DFT results

Calculations on the bound C–vacancy pair, with the vacancy on the Ti site, in Ti5Si3 (#193) (the lowest of the inequivalent Ti sites, C next to 5 Ti, including the vacancy's formation, C taken from diamond, removed Ti referred to the pure element) with RPBE on rescaled r²SCAN geometries (remark: not checked against measurements; a site further from the vacancy may bind it more) yield a heat of solution without zero-point correction of 2.24 eV. Calculations on a Re interstitial defect (Re(i)) in Ti2N (#136) with RPBE on r²SCAN geometries (remark: not checked against measurements; a lower, disordered structure isn't counted) yield a heat of solution of Re from bulk rhenium of 5.87 eV.